First-principles data

the aqueous cleavage of the Si-O bond of Si(OH)2-O in the ring Si(OH)2O(SiH2O) (a cluster model of strained SiO2) by F⁻, 3 further explicit waters, etchant at 1 mol/L, associative path; LC-ωPBE-D3(BJ)/SMD//B3LYP-D4 (remark: this method missed its lab check); ΔG of the reactant complex vs. separated reactants (25 °C): 11.9 kJ/mol; activation free energy from the separated reactants to the first transition state (Si–F bond formation) at 25 °C: 31.3 kJ/mol; relative Gibbs energy of the intermediate adduct (25 °C, separated reactants taken as zero): -21.5 kJ/mol; relative free energy of TS2 at 25 °C (Si-O cleavage, separated reactants taken as zero): -19.2 kJ/mol; Gibbs energy ΔG of the post-reactive complex relative to the reactants at infinite separation (25 °C): -65.4 kJ/mol
ZrO2 in space group Pca2₁ (No. 29), epitaxially strained to the (001) plane of the polar phase at +3% biaxial strain, in its own lowest-energy orientation; DFT (LDA) (remark: not checked against measurements); shortest lattice parameter of the pseudocubic cell: 4.910 angstrom; pseudocubic lattice parameter b_pc, with a_pc ≤ b_pc ≤ c_pc: 5.167 angstrom; longest pseudocubic lattice constant: 5.370 angstrom
rutile TiO2 codoped with 1 La_Ti and 1 Sb_Ti per 8 f.u., most stable ordering identified (C2), optimized at zero stress, undistorted rutile axes labeled so that a ≤ b; r2SCAN+rVV10 (remark: not checked against measurements; the rutile cell is partly reconstructed; functionals give different forms of the rutile cell; from finite fields, so perhaps 2-3% low); electronic dielectric constant along a: 5.01; high-frequency dielectric constant along b: 5.01; ε^∞_cc: 5.61
the reaction Al(CH3)3* → Al(CH3)2* + CH3* on Mo(321); r2SCAN+rVV10//rev-vdW-DF2 (remark: this method puts whole depositions too far uphill); ΔE of reaction with adsorbates at infinite separation: -0.79 eV
clean (110) surface of tungsten, reaction [C4H10O3P]* + Mo(CO)6 → [C4H10O3P]Mo(CO)5* + CO at a full inhibitor layer of butylphosphonic acid (bound by BuPO3H2 → PC4H10O3* + ½ H2; 5.4 per nm²), less one molecule per cell,, simulation cell cross-section 1.48 nm²; r2SCAN+rVV10 (remark: not checked against measurements; a higher saddle may lie on the way; from a constrained structure, not a true saddle; the reference layer relaxed to a lower form); transition-state level, with the zero of energy at the separated reactants: 1.46 eV; ΔE‡ (from the adsorbed state): 2.00 eV
SiMe2(NMe2)2 adsorbed on β-Si3N4(0001) with 6.0 F and 6.0 NH per nm², non-dissociative adsorption, θ = 0.67 nm⁻²; r2SCAN+rVV10; closest-contact distance between adsorbate H and surface F atoms not bonded to each other: 2.35 angstrom; largest change in Si-N bond length on adsorption: 0.026 angstrom; largest change in C-N bond length on adsorption: 0.013 angstrom
gaseous tris(methylcyclopentadienyl)yttrium (Y(MeCp)3), C atom (bonded to H, 2 C and Y; C-C 1.41 Å, C-Y 2.72 Å; one of 6 alike), isolated gas-phase molecule; HSE06 ΔSCF on r2SCAN+rVV10 geometries (remark: its lab check passed, but lacked some of these elements); binding energy E_b of the carbon 1s level with respect to the vacuum level on a scale anchored to one measured peak: 289.36 eV; E_B(C 1s) − E_B(C 1s of C bonded to 4 H in gas-phase CH4): -1.48 eV
In2O3 in the amorphous state, O atom (bonded to 3 In at 2.03 to 2.16 Å), defect-free, melt-quenched sample 4; r2SCAN with semicore states (remark: such values missed their lab check; a learned potential made the glass); C_Q(¹⁷O): 4.81 MHz
Ir (space group Fm-3m, no. 225), He interstitial defect (He_i), most favorable position, He 4-fold coordinated by Ir; DFT (r2SCAN); nearest He–Ir separation: 1.75 angstrom; distance between the He atom and the closest Ir site of the perfect lattice: 1.51 angstrom
pair of neutral B and Nb atoms in vacuum, lowest electronic state found, classical scattering, repulsive part of the potential, vs. center-of-mass energy; scalar-relativistic r2SCAN (remark: not checked against measurements); diffusion cross-section Q⁽¹⁾ at E = 100 eV: 2.36 Å²; diffusion cross-section Q⁽¹⁾ at E = 300 eV: 1.34 Å²; diffusion cross-section Q⁽¹⁾ at E = 1000 eV: 0.605 Å²; diffusion cross-section Q⁽¹⁾ at E = 3000 eV: 0.256 Å²
+2 charged peroxide defect (self-trapped holes) in amorphous indium gallium zinc oxide (In:Ga:Zn = 4:1:1), on atoms within a few Å of an O site at the top of the valence band, originally bonded to Ga at 1.83 Å, Zn at 1.94 Å, Zn at 2.10 Å, In at 2.17 Å; HISS (remark: a learned potential made the glass; not checked against measurements, and a related check on crystals missed; a single hole may be bound too weakly; one site in one model; includes a lasting rearrangement of the glass; a lower form of another sort isn't counted); effective Hubbard correlation energy U of the defect: -1.25 eV
NiCl2(10-14), reaction Ni* + 2 Cl* + Hacac(g) → Ni vacancy + NiCl(acac)(g) + HCl(g) at a top Ni atom (originally bonded to 5 Cl), 1.44 nm² cell; RPBE//r2SCAN+rVV10 (remark: r2SCAN+rVV10 missed its lab check on which materials etch); total reaction energy per atom removed: 1.38 eV
Ru(0001)-(2×2) with 0.25 ML of O in hcp sites, surface Ru atom (bonded to 9 Ru, and to O of the adsorbate; 1.2 Å below the adsorbate-free surface's top heavy atom) beside intact adsorbed O3, adsorbate coverage of 0.99 per nm²; RPBE ΔSCF on r2SCAN+rVV10 geometries (remark: at best metastable, as a reacted form is lower); binding energy E_b of the ruthenium 3d5/2 level with respect to the Fermi energy after calibration to one experimental line: 279.94 eV; binding energy offset of the ruthenium 3d5/2 photoemission peak from the substrate's own peak: -0.06 eV
polar orthorhombic HfO2 (space group Pca21, no. 29), missing Hf atom (v_Hf), spin-polarized, total moment 0 μB at charge state 0 and 1 μB at charge state -1; DFT (r2SCAN) (remark: the same atoms are lower as another defect; a lower electronic state was found; one vibration describes it poorly; such values missed their lab check); Huang–Rhys factor S for relaxation in charge state 0 from the geometry of charge state -1: 19; effective phonon energy at charge 0, 0/-1 configuration coordinate: 70 meV; Huang–Rhys factor S for relaxation in charge state -1 from the geometry of charge state 0: 120; effective phonon energy at charge -1, 0/-1 configuration coordinate: 31 meV
Cu (space group Fm-3m, no. 225), (100) cleavage through a layer of substitutional Sb on Cu sites, 3.92 Sb atoms/nm² (1 per 4 primitive surface cells), charge-neutral supercell, cleaved between atomic layers 1.79 Å apart; DFT (r2SCAN); rigid-body separation energy E_sep at a crack opening of 0.25 Å: 0.228 J m⁻²; rigid-body separation energy E_sep at a crack opening of 0.45 Å: 0.560 J m⁻²; rigid-body separation energy E_sep at a crack opening of 0.52 Å: 0.685 J m⁻²; rigid-body separation energy E_sep at a crack opening of 0.65 Å: 0.916 J m⁻²; rigid-body separation energy E_sep at a crack opening of 0.9 Å: 1.323 J m⁻²; rigid-body separation energy E_sep at a crack opening of 1.4 Å: 1.906 J m⁻²
gas-phase reaction TiHCl3 → TiCl3 + H; a collision-limit estimate on r2SCAN-D4//PBE0-D3(BJ) (remark: not checked against measurements); log10 of an upper bound on the high-pressure rate constant in s⁻¹ at 200 °C: -8.4; log10 of an upper bound on the high-pressure rate constant in s⁻¹ at 300 °C: -4.1; log10 of an upper bound on the high-pressure rate constant in s⁻¹ at 400 °C: -1.1